Crystal  Symmetry  System  Method  Result
hexagonal NbSi$_{2}$  -  (0001) facet, film thickness 8.8 Å  PBE  mean density of states in a window of roughly ±0.2 eV centred on E$_{F}$ 0.793 states/eV per atom
L10 PdNi  -  (110) facet, film thickness 11.3 Å  PBE  mean density of states in a window of roughly ±0.2 eV centred on E$_{F}$ 1.552 states/eV per atom; spin polarization near the Fermi level -74.85 %; maximum atom-resolved spin moment 0.884 μ_B
TaP  P-6m2  -  RPBE  mean density of states in a window of roughly ±0.2 eV centred on E$_{F}$ 0.145 states/eV per atom
monoclinic ordered Ta$_{0.5}$Nb$_{0.5}$SSe  C2/m, no. 12  two-dimensional crystal, 1L  PBE  mean density of states in a window of roughly ±0.2 eV centred on E$_{F}$ 0.513 states/eV per atom